Calculations on grain boundary diffusion of Ni along the Σ5 (210)[001] symmetric tilt grain boundary in fcc Cu with DFT-PBEsol (remark: the same calculation in r2SCAN missed its lab check) yield a Ni–V pair migration energy along [12̄0] (Cu sites) of 0.49 eV, a nickel interstitial or interstitialcy migration barrier in the [001] direction of 0.68 eV and a nickel interstitial or interstitialcy migration barrier in the [12̄0] direction of 1.00 eV. Calculations on hydrogen interstitial close to the amorphous ZrO₂/amorphous Al₂O₃ interface (0.6 Å from interface 1 in a-Al₂O₃, bonded to 1 O for q = +1 and to 2 Zr for q = -1) with DFT-HSE06 (remark: one site in one model; one charge is only metastable; this method missed its lab check; includes rebonding) yield an unrelaxed trap level (0 → +1, initial-state geometry) above the valence band top of amorphous ZrO₂ of 1.08 eV, a reorganization energy in the final charge state, q = 0 → +1 of 4.31 eV and a mass-weighted displacement ΔQ between charge states +1 and 0 of 3.5 amu^½ Å. With DFT-r2SCAN, we obtain for the migration of a substitutional Ni impurity atom into a neighboring V_Mo in Mo (Im3̄m) (jump distance 2.73 Å, fractional displacement (0.5, 0.5, 0.5)) (remark: not checked against measurements) an energy barrier E_b of 0.77 eV. Calculations on Sn substituting for In, with extra H, close to the interface of amorphous Al₂O₃ with bixbyite-type In₂O₃(001) (0.9 Å deep in bixbyite-phase In₂O₃, relative to interface 1) with DFT-HSE06 (remark: one site in one model; a metastable level; the passivant doesn't stay bonded at the defect; its depth differs with its charge; this method missed its lab check) yield a +1/0 transition level above the VBM of bixbyite In₂O₃ of 1.17 eV. Calculations on the gas-phase reaction PH2(nPr) → PH + C3H8 with PBE0-D3(BJ) (remark: not checked against measurements) yield an enthalpy change of the reaction at 298 K of 193.6 kJ/mol and a molar reaction entropy Δ_rS_m at 298 K and 1 bar of 145 J/(mol K). With r²SCAN with spin–orbit coupling, we obtain for Os (P6₃/mmc) (structure optimized with r2SCAN) a product of bulk resistivity and electron mean free path for current along a, with constant mean free path of 6.89 ×10⁻¹⁶ Ω m², a ρλ along the c axis at constant λ of 4.52 ×10⁻¹⁶ Ω m² and a resistivity × mean free path (constant MFP, based on direction-averaged conductivity) of 5.86 ×10⁻¹⁶ Ω m². Calculations on tricarbonyl(trimethylenemethane)ruthenium adsorbed on a full inhibitor layer of acetic acid (bound by AcOH + OH* → C2H3O2* + H2O; 4.5 per nm²) on hydroxylated monoclinic ZrO2(-111), with 4.5 bridging OH per nm² (1.33 nm² cell, gas at 10 Pa) with transition-state theory on rev-vdW-DF2//r²SCAN+rVV10 (remark: not checked against measurements; with estimated vibrations) yield a log10(equilibrium coverage) of the molecularly adsorbed species at 250 °C, as a fraction of sites and with reactions neglected of -8.4. Calculations on the (111) ISF in InSb (F4̄3m) (3% tensile strain normal to the plane, including the work done against the constant normal stress) with LDA on r²SCAN geometries yield a potential energy offset for electrons across the fault, cation-face side minus anion-face side of -0.010 eV. With r²SCAN+rVV10, we obtain for tetragonal (P42/nmc) HfO₂:Sr with Sr at a cation-site fraction of 3.12% and compensating V_O at an O-site fraction of 1.56% (polar-phase (111) in-plane lattice, ε_∥ = -3%, this phase in its lowest-energy epitaxial orientation, single quasirandom Hf₃₁SrO₆₃ supercell) (remark: not checked against measurements; the tetragonal cell is distorted, and is tetragonal only on average) an average ion-clamped dielectric constant ε_∞ of 4.62. With ωB97M-V//ωB97X-D3(BJ), we obtain for the gas-phase ion-pair formation e⁻ + LaHEt2 → LaEt2⁺ + H⁻ + e⁻ (remark: not checked against measurements) a minimum energy thermochemically required for the reaction at 0 K of 6.90 eV. Calculations on Cu in an interstitial position in α-quartz SiO₂ (P3₂21) (μ_tot(q = 0) = 1 μB, μ_tot(q = -1) = 0 μB, q = -1 in a metastable atomic configuration) with HISS (remark: one charge is never the lowest (negative U)) yield a mass-weighted displacement ΔQ between charge states 0 and -1 of 3.32 amu^½ Å and a largest single-atom relaxation between charge states 0 and -1 of 0.28 angstrom. With ωB97M-V/SMD//B3LYP-D4, we obtain for Ge-O bond breaking by H2O in the water-solvated Ge(OH)₂F-OGe(OH)₃ cluster model of GeO₂ (in neat water with 3 additional explicit waters, associative route) (remark: this method missed its lab check) a Gibbs free energy of the fourth transition state (Ge-O bond cleavage) relative to the separated reactants at 25 °C of 19.4 kJ/mol and a ΔG of the product complex vs. separated reactants (25 °C) of 10.2 kJ/mol. Calculations on the reaction P2* → 2 P* on Si-terminated NbSi2(10-12) with harmonic transition-state theory on RPBE//rev-vdW-DF2 yield a log10 k_b (s⁻¹ per site, unit coverages) at 300 °C of 4.3. With LAK on r²SCAN geometries, we obtain for a Ga atom (neighbours O at 1.79, 1.83 and 1.85 Å; nearest metal Ga at 2.88 Å; 1.65 Å from the defect) at an O vacancy (charge +1; the missing O was bonded to 3 Ga; nearest metals Ga at 1.6 Å, Ga at 1.9 Å, Ga at 2.4 Å, Zn at 3.5 Å and Zn at 3.7 Å) in amorphous Ga-Zn oxide (Ga:Zn = 1:2) (remark: a learned potential made the glass; this form is never the stable one in HSE06) a s-orbital spin population in the atom's PAW sphere of 0.046 electrons, a l = 1 projected spin population in the atom's PAW augmentation sphere of 0.073 electrons and a net spin of d character in the atom's projector augmented-wave sphere of 0.013 electrons. Calculations on gaseous In(EtCp)Me2 (name: (ethylcyclopentadienyl)dimethylindium) with ωB97M-V//ωB97X-D3(BJ) yield a C 2p character of the orbital vacated on vertical ionization of 90 %, an In 5p character of the orbital vacated on vertical ionization of 4 % and a r.m.s. radius of the orbital that loses an electron on vertical ionisation of 1.9 angstrom. Calculations on the reaction Si-OH + HCl → Si-Cl + H2O of one molecule with one Si-OH bond in amorphous SiO₂ with one OH group per six Si atoms (Si₃₆O₇₅H₆ model) (for one reaction site picked to give a low-energy transition state, where O joining 1 H and 1 Si at 125° is displaced from Si bonded to 4 O, breaking a 1.61 Å bond) with r²SCAN on r²SCAN+rVV10 geometries (remark: barely checked against measurements; the glass is a bond-switching model; probably about 0.2 eV too low, to judge by coupled cluster on molecules; the highest of 2 saddles) yield a transition-state energy relative to the gas-phase molecule and pristine glass of 0.88 eV and an E_act with respect to the molecule's most favorable state next to the bond of 0.92 eV.